First-principles data

* the hcp Ru(0001) / about 15 Å of melt-quenched TiN / hcp Ru(0001) junction, the lowest in energy of 3 small samples, listed from the bottom up, close-packed rows parallel: LAK + Landauer transport (remark: the same calculation in r2SCAN missed its lab check on sharp joins of pure metals; a learned potential made the glass) areal resistance 7.53 fΩ m², average electron reflection coefficient 92.8 %, Landauer conductance per unit cross-sectional area 0.1231 ×10¹⁵ S/m²
* (20-25) twin boundary of MoP with the WC structure: PBEsol + Landauer transport (remark: the same calculation in r2SCAN missed its lab check on pure metals' clean boundaries; a lower structure may exist; may depend on the cell's size) areal resistance 1.75 fΩ m², average electron reflection coefficient 56.5 %, Landauer conductance per unit cross-sectional area 0.3230 ×10¹⁵ S/m²
* stack with 4 ML of (110) BCC Ta between bottom and top (110) BCC W, bottom → top, ε_max = 2.7%, close-packed rows ∥: r2SCAN + Landauer transport (remark: this method missed its lab check on sharp joins of pure metals; an idealized interface) areal resistance 1.24 fΩ m², average electron reflection coefficient 49.3 %, Landauer conductance per unit cross-sectional area 0.3965 ×10¹⁵ S/m²
* asymmetric 33.6° grain boundary (-2 -13 5)/(-3 -3 2) (Σ33) in fcc Al: PBEsol + Landauer transport (remark: the same calculation in r2SCAN missed its lab check) areal resistance 0.354 fΩ m², R̄ (incident from (-2 -13 5) grain) 35.6 %, R̄ (incident from (-3 -3 2) grain) 33.5 %, Landauer conductance per unit cross-sectional area 0.9748 ×10¹⁵ S/m²
* asymmetric Σ3 [1-10] tilt grain boundary with (110)/(114) boundary planes in fcc Cu: r2SCAN + Landauer transport (remark: this method missed its lab check) areal resistance 0.0971 fΩ m², R̄ (incident from (110) grain) 11.6 %, R̄ (incident from (114) grain) 8.50 %, Landauer conductance per unit cross-sectional area 1.037 ×10¹⁵ S/m²
* Σ19 (331)[1-10] symmetric tilt grain boundary in L12 Al3Sc: r2SCAN + Landauer transport (remark: this method missed its lab check on pure metals' clean boundaries) areal resistance 1.67 fΩ m², average electron reflection coefficient 48.5 %, Landauer conductance per unit cross-sectional area 0.2899 ×10¹⁵ S/m²
* Σ17 (410)[001] symmetric tilt grain boundary in CsCl-type RhAl: LAK + Landauer transport (remark: the same calculation in r2SCAN missed its lab check on pure metals' clean boundaries) areal resistance 2.14 fΩ m², average electron reflection coefficient 48.7 %, Landauer conductance per unit cross-sectional area 0.2275 ×10¹⁵ S/m²
* the (10-13)[1-210] symmetric tilt grain boundary in hcp Zr: PBEsol + Landauer transport (remark: the same calculation in r2SCAN missed its lab check) areal resistance 2.41 fΩ m², average electron reflection coefficient 59.7 %, Landauer conductance per unit cross-sectional area 0.2474 ×10¹⁵ S/m²
* Σ59 (7-13)[11-2] symmetric tilt grain boundary in fluorite CoSi2: LAK + Landauer transport (remark: the same calculation in r2SCAN missed its lab check on pure metals' clean boundaries; a lower structure may exist) areal resistance 2.08 fΩ m², average electron reflection coefficient 62.3 %, Landauer conductance per unit cross-sectional area 0.2990 ×10¹⁵ S/m²
* hcp-Ru(0001)/fcc-Ir(111) heterointerface, the lowest in energy of 3 small samples, listed from the bottom up, strained by up to 0.3%, close-packed rows parallel, with about 25% of the atoms exchanged at random between the two interfacial planes: LAK + Landauer transport (remark: the same calculation in r2SCAN missed its lab check on sharp joins of pure metals; the mixing is imposed, and needn't be stable) areal resistance 0.320 fΩ m², mean reflection coefficient for electrons arriving from the bottom Ru layer 33.1 %, average electron reflection coefficient, incident from the top Ir 39.3 %, Landauer conductance per unit cross-sectional area 1.132 ×10¹⁵ S/m²
* (21-32) twin boundary of TiB2 with the AlB2 structure: LAK + Landauer transport (remark: the same calculation in r2SCAN missed its lab check on pure metals' clean boundaries) areal resistance 3.12 fΩ m², average electron reflection coefficient 52.0 %, Landauer conductance per unit cross-sectional area 0.1666 ×10¹⁵ S/m²
* the hcp Ru(0001) / Ta-terminated CuAl2-type Ta2Si(110) junction, listed from the bottom up, matched at 13:4 surface cells, strained by up to 1.8%, each crystal's close-packed rows turned from the last one's by 15°: PBEsol + Landauer transport (remark: the same calculation in r2SCAN missed its lab check on sharp joins of pure metals; an idealized interface; may not be converged; a lower structure may exist) areal resistance 3.43 fΩ m², mean reflection coefficient for electrons arriving from the bottom Ru layer 87.9 %, mean electron reflection probability, upper Ta2Si side 49.4 %, Landauer conductance per unit cross-sectional area 0.2003 ×10¹⁵ S/m²
* C11b MoSi2(110) / C11b WSi2(110) junction, bottom → top, ε_max = 0.2%, close-packed rows ∥: LAK + Landauer transport (remark: the same calculation in r2SCAN missed its lab check on sharp joins of pure metals; an idealized interface; sensitive to the cell, as the crystal has few channels) areal resistance 2.31 fΩ m², average reflected fraction of electrons incident from the lower MoSi2 crystal 13.0 %, mean electron reflection probability, upper WSi2 side 29.1 %, Landauer conductance per unit cross-sectional area 0.09123 ×10¹⁵ S/m²
* the Σ17 (223)[1-10] symmetric tilt grain boundary in rock-salt TiC: r2SCAN + Landauer transport (remark: this method missed its lab check on pure metals' clean boundaries; a lower structure may exist; may not be converged) areal resistance 11.7 fΩ m², average electron reflection coefficient 79.5 %, Landauer conductance per unit cross-sectional area 0.06795 ×10¹⁵ S/m²
* bcc Mo(001) / Ni-terminated CsCl-type NiAl(001) junction, stacking from bottom to top, 4:5 coincidence cell, strain ≤ 0.8%, close-packed rows rotated by 27° from one crystal to the next: PBEsol + Landauer transport (remark: the same calculation in r2SCAN missed its lab check on sharp joins of pure metals; an idealized interface) areal resistance 2.10 fΩ m², mean reflection coefficient for electrons arriving from the bottom Mo layer 73.5 %, mean electron reflection probability, upper NiAl side 66.8 %, Landauer conductance per unit cross-sectional area 0.3340 ×10¹⁵ S/m²
* the CsCl-type RuAl(110) / 7 atomic planes of N-terminated rock-salt TaN(111) / CsCl-type RuAl(110) junction, listed from the bottom up, matched at 8:12:8 surface cells, strained by up to 3%, each crystal's close-packed rows turned from the last one's by 7° then 7°: PBEsol + Landauer transport (remark: the same calculation in r2SCAN missed its lab check on sharp joins of pure metals; an idealized interface; a layer is distorted or partly rebuilt) areal resistance 4.52 fΩ m², average electron reflection coefficient 86.0 %, Landauer conductance per unit cross-sectional area 0.1902 ×10¹⁵ S/m²